{"compound": "cubic Ti₆Rh₇Al₁₆", "space_group": "Fm-3m", "system": "substitutional Cd on the Al site (CdAl) (9-fold site), 1/16 substitution", "method": "HSE06", "substitution energy [eV]": 2.31}
{"compound": "tetragonal Y₃TaPd₁₂", "space_group": "P4/mmm", "system": "neutral vacant Pd site (VPd) (site 1 of 5), 32-atom host supercell", "method": "r²SCAN+SOC", "density of states within about 0.4 eV of the Fermi level [states/eV per atom]": 0.226}
{"compound": "Nb3MoAl2C2", "space_group": "P3m1", "method": "r2SCAN", "volume [Å³ per atom]": 14.2}
{"compound": "PtCu", "space_group": "Pmc21", "method": "PBEsol", "density of states within about 0.4 eV of the Fermi level [states/eV per atom]": 0.723}
{"compound": "orthorhombic Si₈C₇Ge", "space_group": "Pmm2", "method": "HSE06", "density of states within about 0.4 eV of the Fermi level [states/eV per atom]": 0.054}
{"compound": "tetragonal Nb₃Ru₄Cu(100) surface", "space_group": "I4/mmm", "system": "4.4 Å thick film", "method": "r²SCAN+rVV10+SOC", "remark": "doubtful: it includes the strain energy of another functional's geometry", "surface energy [J/m²]": 2.64}
{"compound": "tetragonal Cs₂NbClI₅", "space_group": "I4mm", "system": "substitutional Te on the Cl site (TeCl), 1/4 substitution", "method": "r²SCAN+SOC", "remark": "doubtful: it includes the strain energy of another functional's geometry", "substitution energy [eV]": 1.58}
{"compound": "SrYAuSe3", "space_group": "P21/m", "method": "PBEsol", "elastic Debye temperature [K]": 201.5}
{"compound": "orthorhombic TaMoTe₄", "space_group": "Pmn2₁", "system": "2D sheet, 1L", "method": "LDA", "cleavage energy [J/m²]": 0.42}
{"compound": "monoclinic Mo₃S₅Te", "space_group": "Cm", "method": "r²SCAN+SOC", "remark": "doubtful: it includes the strain energy of another functional's geometry", "energy of formation [eV per atom]": -0.85}
{"compound": "monoclinic RbK₃Au₂P₂", "space_group": "Pm", "system": "neutral antisite Au on the Rb sublattice (AuRb), 32-atom host supercell", "method": "mTASK", "computed widest gap near the Fermi level [eV]": 2.067, "computed gap between filled and empty levels [eV]": 2.067}
{"compound": "tetragonal RuIr₄Co₃(110) surface", "space_group": "P4/mmm", "system": "9.3 Å thick film", "method": "PBEsol", "remark": "doubtful", "density of states within about 0.2 eV of the Fermi level [states/eV per atom]": 1.405, "spin polarisation near the Fermi level [%]": -10.84, "largest spin moment on one atom [μB]": 1.420}
{"compound": "rhombohedral AlBN₂", "space_group": "R3m", "method": "SCAN+rVV10", "computed smallest direct gap [eV]": 4.542}
{"compound": "monoclinic ScBi₂SeS₃Cl", "space_group": "Cm", "method": "HSE06", "remark": "doubtful: it includes the strain energy of another functional's geometry", "energy of mixing from ScBi2S4Cl and ScBi2Se4Cl in the C2/m structure [meV/atom]": -2.746}
{"compound": "monoclinic Ru₄NiSi₅(100) surface", "space_group": "C2/m", "system": "17.6 Å thick film", "method": "LDA", "density of states within about 0.2 eV of the Fermi level [states/eV per atom]": 0.459}
{"compound": "cubic SrSnF₆(001) surface", "space_group": "Fm-3m", "system": "13.1 Å thick film", "method": "HISS+SOC", "computed smallest direct gap [eV]": 8.666}
{"compound": "hexagonal LaH₂F", "space_group": "P6₃mc", "method": "r2SCAN", "computed band gap [eV]": 2.93}
{"compound": "half-Heusler ZrNiBi(110) surface", "system": "11.0 Å thick film", "method": "PET-OMat-S (machine-learned potential)", "surface energy [J/m²]": 0.83}
{"compound": "ZrPd5In4", "space_group": "P4/mmm", "method": "r²SCAN+SOC", "density of states within about 0.2 eV of the Fermi level [states/eV per atom]": 0.372}
{"compound": "orthorhombic Ta₄TiC₅", "space_group": "Immm", "method": "PBEsol", "density of states within about 0.2 eV of the Fermi level [states/eV per atom]": 0.294}
{"compound": "Pd₂Au₃In₂", "system": "(100)-oriented film, film thickness ~9 Å, plane indexed on the ordered lattice", "method": "r2SCAN", "work function [eV]": 4.59}
{"compound": "monoclinic AuAsTe(010) surface", "space_group": "Cm", "system": "4.0 Å thick film", "method": "HSE06", "remark": "doubtful: it includes the strain energy of another functional's geometry", "surface energy [J/m²]": 0.23}
{"compound": "VHg2Ga", "space_group": "P4/mmm", "method": "r2SCAN", "elastic constant C33 [GPa]": 148.0, "elastic constant C44 [GPa]": 45.28, "Poisson's ratio (Hill average)": 0.337, "longitudinal speed of sound in a polycrystal [km/s]": 3.654, "transverse speed of sound in a polycrystal [km/s]": 1.812, "elastic Debye temperature [K]": 232.5}
{"compound": "Hf3MnPd2", "space_group": "P4mm", "method": "HSE06", "computed band gap [eV]": 0.00}
{"compound": "stetindite (CeSiO₄)", "system": "(110) surface plane, 9.9 Å thick film", "method": "PBEsol", "surface energy [J/m²]": 0.96}
{"compound": "monoclinic ScBi₂AlO₆", "space_group": "P2₁/c", "system": "substitutional Si on the Bi site (SiBi), 1/8 substitution", "method": "PBEsol", "net spin moment of the cell [μB]": 1}
{"compound": "tetradymite-type Bi2Te2Se", "space_group": "R-3m", "system": "Si substituting for Se, 1 in 7", "method": "r²SCAN+D3(BJ)", "lattice constant a [Å]": 4.284, "lattice constant c [Å]": 30.74, "mean distance from the doped site to its 6 nearest neighbours [Å]": 2.961, "change in volume per atom [%]": -1.716}
{"compound": "trigonal RuCoPbO₆", "space_group": "P312", "method": "r2SCAN", "lattice constant a [Å]": 5.038, "lattice constant c [Å]": 4.914, "density [g/cm³]": 7.121, "mean distance to the nearest neighbour [Å]": 1.923, "shortest distance between two atoms [Å]": 1.857}
{"compound": "RbIn₄I₅", "system": "(100)-oriented film, thickness ≈ 11 Å, indexed as {310} in the underlying cubic cell", "method": "HSE06", "computed smallest direct gap [eV]": 2.476}
{"compound": "monoclinic Zr₈C₄O₃", "space_group": "C2/m", "system": "neutral H in an interstitial position (Hᵢ), pure-element reservoirs, 30-atom supercell", "method": "LDA", "remark": "doubtful: it includes the strain energy of another functional's geometry", "defect formation energy [eV]": -0.89}
{"compound": "rhombohedral In₃AlP₃As", "space_group": "R3m", "system": "neutral vacant P site (VP) (site 5 of 6), 48-atom host supercell", "method": "PBEsol", "remark": "doubtful", "net spin moment of the cell [μB]": 0.498, "largest spin moment on one atom [μB]": 0.051}
{"compound": "TiRu", "system": "(110) film, about 9 Å thick, with Al for the outermost Ti", "method": "WC", "work function [eV]": 4.69}